Computed values

compound	symmetry	method	site magnetic moment (max.) [μ_B]	μ$_{0M}$ [T]
Bi$_{2}$Ni$_{2}$S$_{5}$	C2/m	r2SCAN meta-GGA	1.36	0.00